We ran DFT (PBEsol) on titanium(IV) oxide-II [Pbcn, No. 60] and found that its distance from titanium to the furthest atom in its first coordination sphere is 2.084 Å.
We ran DFT (PBE) on WTiO4 [Cmmm, No. 65] ([100] axis strained uniaxially by -3%) and found that its distance from titanium to the furthest atom in its first coordination sphere is 2.024 Å and its ⟨ε⊥⟩ is 0.650 %.
When TiF2Cl2 [Cmmm, No. 65] is calculated with r2SCAN+D3(BJ), the distance from titanium to the furthest atom in its first coordination sphere is 1.943 Å.
We ran DFT (PBE) on PbTiO2S [Amm2, No. 38] (at a pressure of 8 GPa) and found that its distance from titanium to the furthest atom in its first coordination sphere is 1.800 Å and its relative volume variation is -8.319 %.
We ran r2SCAN meta-GGA on HfTaTi2O8 [Pmmm, No. 47] (+0.5% biaxial strain parallel to (001)) and found that its distance from titanium to the furthest atom in its first coordination sphere is 2.055 Å and its strain component in the direction normal to (001) is -0.205 %.
When MgZr2TiBi2 [Immm, No. 71] (+2% biaxial strain parallel to (001)) is calculated with DFT (PBE), the distance from titanium to the furthest atom in its first coordination sphere is 3.109 Å and the strain component in the direction normal to (001) is -1.328 %.
We ran r2SCAN meta-GGA on ZrTi3Si8 [Amm2] (+1.6% uniaxial strain along [010]) and found that its distance from titanium to the furthest atom in its first coordination sphere is 2.975 Å and its ⟨ε⊥⟩ is -0.409 %.
When double perovskite MgLa2TiO6 (+1.5% biaxial strain parallel to (001)) is calculated with DFT (PBE), the distance from titanium to the furthest atom in its first coordination sphere is 2.012 Å and the strain component in the direction normal to (001) is -1.117 %.
We ran r2SCAN meta-GGA on TiTaMo4 [P2/m, No. 10] (-1.5% biaxial strain parallel to (001)) and found that its distance from titanium to the furthest atom in its first coordination sphere is 3.151 Å and its strain component in the direction normal to (001) is 1.681 %.
We ran r2SCAN meta-GGA on HfTi3O8 [Pmmm, No. 47] ([010] axis strained uniaxially by -0.8%) and found that its distance from titanium to the furthest atom in its first coordination sphere is 2.005 Å and its ⟨ε⊥⟩ is 0.124 %.
When Pb2TiHfO6 [Pmm2, No. 25] (-1% biaxial strain parallel to (001)) is calculated with DFT-LDA, the distance from titanium to the furthest atom in its first coordination sphere is 1.999 Å and the strain component in the direction normal to (001) is 1.315 %.
When BaHfTi2O7 [Imma, No. 74] (at a pressure of 4 GPa) is calculated with r2SCAN meta-GGA, the distance from titanium to the furthest atom in its first coordination sphere is 2.031 Å and the relative volume variation is -2.147 %.